Simulation summary

According to isotropic Eliashberg theory in PBEsol, Be5 Nb1 (No. 191) has an isotropic Eliashberg Tc of 2.3 K.
According to isotropic Eliashberg theory in PBEsol, Ta2GaC MAX phase has an isotropic Eliashberg Tc of 0.3 K.